Computed values

compound  system  method  remark  E_seg(Y) relative to the slab's central layers (negative means segregation is preferred) [eV per Y]
slab model of the monoclinic ZrO₂ (1̄11) surface (P21/c, free-standing, 6 cation layers)  bare, doped with 1 Y for Zr and 1 interstitial H per 44 Å² cell, dopants in the second cation layer  r²SCAN on r²SCAN+rVV10 geometries  the same calculation in r2SCAN+rVV10 missed its lab check  0.029